First-principles data

## La3Mn2Si2N3 (space group I4/mmm)
DFT-r2SCAN results
density of states at the Fermi energy: 0.18 per eV per atom

## ordered Ba0.5Ca0.5Au5 (space group #47)
DFT-r2SCAN results
average volume per atom: 21.4 Å³/atom